Simulation summary

Within a learned potential, harmonic, on a structure that the potential relaxed and DFT didn't, AlF$_6$LiNa$_2$ [No. 148] is found to have a lowest optical phonon at Γ (negative if imaginary) by a learned potential of -28 cm⁻¹, a highest phonon at Γ without the LO shift by a learned potential of 616 cm⁻¹, a lowest phonon among the waves that double the cell (negative if imaginary) by a learned potential of 32 cm⁻¹, a most imaginary phonon (negative, or 0 if there is none) by a learned potential of -28 cm⁻¹ and a top of the phonon spectrum by a learned potential of 708 cm⁻¹.